Calculated properties

r2SCAN+rVV10 gives NiPd₂ (space group P-3m1) a volume of 13.6 Å³/atom.
the learned potential PET-MAD, at its own relaxed structure and not DFT's predicts that Pt3Se2 (space group C2/m) has a volume in a learned potential, at its own relaxed structure of 18.08 Å³ per atom, a formation energy in a learned potential, at its own relaxed structures of -0.132 eV per atom and an energy above rivals in a learned potential, at its own relaxed structures of 204 meV per atom.
r2SCAN gives GaRuO₄ (space group I4₁md) a net moment of 0.00 μB/atom.
r2SCAN gives NiIrSn (space group P6₃/mmc) a volume of 14.7 Å³/atom.
r2SCAN+U predicts that HfV4O6 (space group Pnma) has a largest atomic moment of 2.12 μB, a magnetisation of 0.00 T and a lead of parallel spins over the best other order of -345 meV per magnetic atom.
r2SCAN gives the (101) CsAgI₂ surface (space group I4/mcm) an ionization energy of 5.26 eV.
r2SCAN+DMFT at 600 K with U = 5.5 eV predicts that V₅CrGa₃N₃ (space group C2/m) (u: 5.5, double counting: following, bands: r2scan, kelvin: 600) has a magnetic ions' share of the states at the poorer edge of the gap by DMFT, taken as 0 if there is no gap or a wide band sets it of 0.00 %.
r2SCAN gives Ge₂B₂O₇ (space group C2) a net moment of 0.00 μB/atom.
r2SCAN+DMFT at 300 K with a fixed double counting, paramagnetic gives Ca7LaCo8N8 (space group P-4m2) (double counting: fixed, bands: r2scan, kelvin: 300) a paramagnet's gap by DMFT of 0.0 eV, a paramagnet's largest lasting local moment along one axis by DMFT of 0.73 μB and a largest instantaneous local moment along one axis by DMFT of 1.59 μB.
r2SCAN+rVV10 predicts that FeScGeSe₅ (space group P-1) has a volume of 26.1 Å³/atom.
r2SCAN gives BaMg₂Sn (space group P4/nmm) a volume of 30.9 Å³/atom.
r2SCAN+rVV10 predicts that Zn₃SnSe₅ (space group Pm) has an energy of formation of -0.68 eV/atom.
r2SCAN gives Nb₈Mn₁₂Be₃Al (space group P2/m) a net moment of 0.00 μB/atom.
As measured, CuIn3Te5 (sphalerite, F-43m) has a density of 5.94 g/cm³ (experimental, not X-ray). r2SCAN+rVV10 gives CuIn₃Te₅ (space group Cc) a density of 5.85 g/cm³, an energy above competing phases of -2 meV/atom and a cohesive energy of 3.12 eV/atom.
r2SCAN+U predicts that Ru₂VO₄F₂ (space group Cmmm) has a volume of 10.9 Å³/atom.
r2SCAN gives Al₂RuO₅ (space group P-3m1) (remark: the magnetic order is undecided) a largest atomic moment of 1.22 μB, a magnetisation of 0.00 T, a size of the spin polarisation at Fermi level of 0.00 % and a lead of parallel spins over the best other order of 0.0 meV per magnetic atom.